| crystal | system | theory | remark | Ec − ε(2-/0) [eV] | Ec − ε(1-/0) [eV] | Ec − ε(2-/1-) [eV] |
|---|---|---|---|---|---|---|
| interstitially incorporated O2 molecule in amorphous-phase InGaZnO4 | at a site beside a void where it rests at charge 0 as a triplet O2 molecule, with O bonded to no metal, and O bonded to no metal | HSE06 | a learned potential made the glass; not checked against measurements, and a related check on crystals missed; one site in one model; includes a lasting rearrangement of the glass | 0.38 | 0.37 | 0.39 |